Computed values

| Compound | System | Theory | Remark | ¹⁷O C_Q [MHz] | η_Q |
|---|---|---|---|---|---|
| underdense amorphous InGaZnO₄ of density 4.75 g/cm³ | O atom (bonded to 2 In and 1 Zn; to 2 In, 1 Ga and 1 Zn without the defect; 2.52 Å from the defect) at an O vacancy (charge +2; the missing O was bonded to 2 In and 2 Zn; nearest metals Zn at 1.9 Å, Zn at 2.3 Å, In at 2.3 Å, In at 3.0 Å and Zn at 3.3 Å) | DFT (r2SCAN) | such values missed their lab check; a learned potential made the glass; the structure isn't a minimum in HSE06; includes a lasting rearrangement of the glass | 6.32 | 0.41 |